When ZrMoWO<sub>8</sub> [Cm] is calculated with HSEsol (remark: doubtful: it includes the strain energy of another functional's geometry), the energy relative to the composition-weighted average of ZrMo<sub>2</sub>O<sub>8</sub> and ZrW<sub>2</sub>O<sub>8</sub> in their C2/m forms is 2.536 meV atom⁻¹.